Relaxed structures from a DFT study of MoO(HCl)(NH2)Cl3 adsorbed on Mo/N-terminated β-Mo2N(001)

They can include metastable forms and reference structures, such as a clean host or a free molecule. Learned potentials proposed many of the starting structures, and made any amorphous part.

A slab (Cl4H3Mo73N37O), relaxed in rev-vdW-DF2 with the first 72 atoms held:
118
Lattice="12.0037 0 0 -3.0009 9.0027 0 0 0 30" pbc="T T F"
Mo 1.511 1.5 6
Mo 7.512 1.5 6
Mo -1.49 4.501 6
Mo 4.511 4.501 6
Mo 1.51 7.502 6
Mo 7.512 7.502 6
N 0.01 0 6.094
N 6.012 0 6.094
N 3.011 3.001 6.094
N 9.013 3.001 6.094
N 0.01 6.002 6.094
N 6.012 6.002 6.094
Mo 4.511 1.5 6.189
Mo 10.513 1.5 6.189
Mo 1.511 4.501 6.189
Mo 7.512 4.501 6.189
Mo -1.49 7.502 6.189
Mo 4.511 7.502 6.189
Mo 3.011 0 7.997
Mo 9.013 0 7.997
Mo 0.01 3.001 7.997
Mo 6.012 3.001 7.997
Mo 3.011 6.002 7.997
Mo 9.013 6.002 7.997
N 1.511 1.5 8.091
N 7.512 1.5 8.091
N -1.49 4.501 8.091
N 4.511 4.501 8.091
N 1.51 7.502 8.091
N 7.512 7.502 8.091
Mo 0.01 0 8.185
Mo 6.012 0 8.185
Mo 3.011 3.001 8.185
Mo 9.013 3.001 8.185
Mo 0.01 6.002 8.185
Mo 6.012 6.002 8.185
Mo 4.511 1.5 9.993
Mo 10.513 1.5 9.993
Mo 1.511 4.501 9.993
Mo 7.512 4.501 9.993
Mo -1.49 7.502 9.993
Mo 4.511 7.502 9.993
N 3.011 0 10.088
N 9.013 0 10.088
N 0.01 3.001 10.088
N 6.012 3.001 10.088
N 3.011 6.002 10.088
N 9.013 6.002 10.088
Mo 1.511 1.5 10.182
Mo 7.512 1.5 10.182
Mo -1.49 4.501 10.182
Mo 4.511 4.501 10.182
Mo 1.51 7.502 10.182
Mo 7.512 7.502 10.182
Mo 0.01 0 11.99
Mo 6.012 0 11.99
Mo 3.011 3.001 11.99
Mo 9.013 3.001 11.99
Mo 0.01 6.002 11.99
Mo 6.012 6.002 11.99
N 4.511 1.5 12.084
N 10.513 1.5 12.084
N 1.511 4.501 12.084
N 7.512 4.501 12.084
N -1.49 7.502 12.084
N 4.511 7.502 12.084
Mo 3.011 0 12.178
Mo 9.013 0 12.178
Mo 0.01 3.001 12.178
Mo 6.012 3.001 12.178
Mo 3.011 6.002 12.178
Mo 9.013 6.002 12.178
N 9.035 2.962 14.027
N -0.001 6.003 14.047
N -2.971 8.985 14.036
N 5.974 0.036 14.061
N 3.003 3.023 14.06
Mo 10.51 4.47 14.099
N 6.021 6.006 14.142
Mo 7.494 7.474 14.106
Mo 1.509 1.498 14.158
Mo 7.515 1.522 14.166
Mo 10.561 1.497 14.236
Mo 7.502 4.399 14.206
Mo 4.555 4.527 14.194
Mo -1.451 7.542 14.235
Mo 1.482 7.522 14.158
Mo 4.499 7.562 14.205
Mo 4.503 1.518 14.27
Mo 1.464 4.473 14.252
Mo 0.053 0.02 16.029
Mo 3.041 0.006 15.973
Mo 9.039 0.039 15.973
Mo 0.047 2.976 15.968
Mo 2.997 2.987 16.048
Mo -0.005 6.021 16.049
Mo 2.949 6.002 15.986
Mo 6.012 2.953 16.062
Mo 9.052 3.016 16.146
Mo 8.977 5.99 16.139
Mo 3.07 8.918 16.052
N -1.378 4.457 16.189
Mo 5.565 6.336 16.234
N 7.534 7.58 16.191
N 7.533 1.454 16.285
N 4.398 4.475 16.306
O 7.04 4.909 16.279
N 1.497 7.516 16.35
N 1.545 1.479 16.358
Mo 7.904 4.695 18.134
N 9.251 3.086 18.268
Cl 9.702 6.289 18.494
Cl 6.089 2.991 18.593
H 10.191 3.307 18.625
Cl 6.05 6.399 18.669
H 8.901 2.261 18.77
H 6.985 3.768 20.812
Cl 8.023 4.561 20.817
